formula	space group	method	result
Co<sub>6</sub>Ge<sub>3</sub>TiZr<sub>2</sub>	Immm	DFT (r2SCAN)	average distance d<sub>avg</sub> from Zr to the 8 nearest atoms 2.615 Å
Te<sub>6</sub>TiZr	Pm	r2SCAN+D3(BJ)	average distance d<sub>avg</sub> from Zr to the 8 nearest atoms 3.005 Å; average distance d<sub>avg</sub> from Ti to the 8 nearest atoms 2.921 Å
Ir6Zn3Zr2Al	Immm	DFT (r2SCAN)	average distance d<sub>avg</sub> from Zr to the 8 nearest atoms 2.736 Å